Crystal	Space group	Case	Theory	Remark	Isotropic ⁶⁹Ga hyperfine coupling a [MHz]	Axial ⁶⁹Ga hyperfine coupling b (A∥ = a + 2b) [MHz]
β-gallium oxide	-	K_Ga center, charge -1, spin 1/2, on the Ga site with 6 O at a mean 2.00 Å, about C1 symmetry, nucleus: Ga with 6 O at 1.95 to 2.08 Å, 2.08 Å from the atom with the most spin	HSE06	this charge is never the stable one; the isotropic part lacks core polarization	-33.1	-0.38
wurtzite gallium nitride	P63mc	F_i–In_Ga pair, charge 0, spin 1/2, about C1 symmetry, nucleus: Ga with 4 N at 1.90 to 1.93 Å, 1.9 Å from the atom with the most spin	r2SCAN on HSE06 geometries	this charge is never the stable one; the isotropic part lacks core polarization; in a test radical the isotropic part was over 25% off the all-electron value	-110	1.63
cubic gallium arsenide	-	H_i–Mg_Ga pair, charge -1, spin 1/2, about Cs symmetry, nucleus: Ga with 4 As at 2.41 to 2.47 Å, 4.86 Å from the atom with the most spin	HSE06	this charge is never the stable one; not fully relaxed; the isotropic part lacks core polarization	195	5.24